Calculated properties

| formula | symmetry | system | theory | remark | result |
|---|---|---|---|---|---|
| zinc-blende GaAs | F-43m | Ta on Ga's site, net spin 0 μB at charge +2 and 1 μB at charge +1 | DD-r²SCAN | - | ΔQ in the one-dimensional configuration coordinate diagram (+2/+1) 1.34 amu^½ Å; largest atomic displacement between the +2 and +1 charge states 0.04 Å |
| an O vacancy with added F near the interface of HfO2/SiO2 on Si(001) | - | 0.1 Å into the amorphous SiO2 from interface 1, the upper (001) face of Si against SiO2 | r2SCAN | one site in one model; not checked against measurements | energy of the passivation reaction with respect to free F2 molecules, for a Fermi level at the center of the Si bandgap (negative values exothermic) -3.39 eV; energy of the passivation reaction consuming HF and liberating 1/2 H2, for a Fermi level in the middle of the Si gap (negative values exothermic) -0.58 eV |
| OH-terminated α-cristobalite SiO2(101) bearing 4.9 single Si–OH groups per square nanometer | - | C atom (in C12H29O4Zr; bonded to H, O and 2 C; C-O 1.46 Å, C-C 1.51 Å) of reacted Zr(OiPr)4 (turned into C12H29O4Zr (with H from the slab, on O)), surface concentration Γ = 0.61 nm⁻² | HSE06 ΔSCF on r²SCAN+rVV10 geometries | its lab check passed, but had no case like this; other products may be lower | C 1s binding energy (referenced to the vacuum level of the adsorbate-free surface, calibrated to one measured line) 292.09 eV |
| elementary step SiI3CH3* + * → SiI2CH3* + I* on Mo(110) | - | - | harmonic transition-state theory on rev-vdW-DF2 | this method missed its lab check on barriers; it probably has a faster way to split; no saddle, as the path falls straight to the products; a reactant or product has no intact minimum; further bonds break past the saddle | log₁₀(k_−1/s⁻¹), reverse step, per site with θ = 1 for each reacting adsorbate, T = 300 °C -9.7 |